First-principles data

Calculations on vacancy-mediated Cd diffusion in HfC (space group Fm-3m) (on C's site, paired with a vacancy of C, rich limits set by the pure elements or spontaneous vacancies, ignoring other compounds) with RPBE on r2SCAN geometries (remark: the same calculation in r2SCAN missed its lab check; diffusion in real samples may be far faster) yield an Ea for diffusion, equilibrium cv, Hf-rich of 3.42 eV and an Ea for diffusion, equilibrium cv, C-rich of 4.54 eV.

Calculations on an In atom (bonded to 5 O at 2.06 to 2.32 Å) (the lower in coupling of 2 such) in amorphous In-Ga-Zn-O (In:Ga:Zn = 3:2:1) (defect-free, quenched sample 7) with LAK on r2SCAN geometries (remark: such values missed their lab check, which had only other elements; a learned potential made the glass) yield a ¹¹⁵In quadrupolar coupling constant C_Q of -342 MHz.

With LAK on r2SCAN geometries, we obtain for an In atom (bonded to 5 O; 3.87 Å from the defect) at interstitial H (charge -1; as H on metal; nearest metals In at 1.8 Å, In at 1.9 Å, In at 2.1 Å, Zn at 3.1 Å and In at 3.4 Å) in amorphous In-Zn oxide (In:Zn = 5:1) (remark: such values missed their lab check, which had only other elements; a learned potential made the glass; the structure isn't a minimum in HSE06; usually not the lowest form at this charge) a ¹¹⁵In quadrupolar coupling constant C_Q of 312 MHz.

Calculations on N_O with an additional F near the a-SiO2/a-InGaZnO4 interface, model 2 (1.5 Å into the amorphous InGaZnO4 from interface 1) with HSE06 hybrid DFT (remark: one site in one model; the defect moves or rebonds away from this site; an unsure charge correction; includes a wider rearrangement of the stack; its depth differs with its charge; not checked against measurements) yield a binding energy of F relative to a free F atom (positive if bound), charge state +4 before and after binding of 3.50 eV.

With r2SCAN+rVV10, we obtain for initially bare Ir(100), after adsorbing 10.2 Cl per nm² (1.18 nm² cell) (remark: from a provisional projection) a pre-modification mean ICOHP of the Ir-Ir back bonds that survive, at surface Ir that becomes bonded to 1 added Cl of -1.62 eV and a bond-averaged ICOHP for intact back bonds from surface Ir with 1 added Cl to neighboring Ir, after modification of -1.55 eV.

With DD-RSH-CAM, we obtain for a substitutional vanadium impurity at the Sn site in tetragonal SnO (remark: a charge may not be stable; this method missed its lab check) a most positive stable charge state of 1 e and a lowest stable charge state of 0.00 e.

Calculations on the wet-etch step in which H3PO4 in water breaks the Ge-O bond of Ge(OH)F2-OSiH3 (cluster model of the oxide formed on SiGe) (3 further explicit waters, etchant at 1 mol/L, an alternative to the lowest path found, associative path) with ωB97M-V/SMD//B3LYP-D4 (remark: this method missed its lab check) yield a ΔG‡(25 °C, largest rise from reactants or any earlier minimum) of 44.8 kJ mol⁻¹.

With B3LYP-D4/C-PCM, we obtain for the Si-Si bond-breaking attack of OH⁻(aq) on the Si(SiH3)2(OH)-SiH3 cluster model of silicon (4 further explicit waters, etchant at 1 mol/L, associative path) (remark: this method missed its lab check) a Gibbs energy change at 25 °C on going from the structure at the foot of the ωB97M-V barrier to the one at its top of 53.9 kJ mol⁻¹.